DFT results

According to PBE, Ga10AlInP10As2 (P1) has an electron effective mass of 0.24 m_0.

According to r2SCAN+D3(BJ), a sheet of BiSb5Se2Te7 (Cm) (1 layer) has an electron effective mass of 0.13 m_0.

According to LDA, triclinic ordered PdAs1.5P0.5 (P1) (remark: doubtful: the gap is so narrow that the bands may be inverted) has an electron effective mass of 0.23 m_0.

At the LDA level, a two-dimensional (2D) nanosheet of rhombohedral Bi2Te2S (R3m) (1-layer) shows an electron effective mass of 0.10 m_0.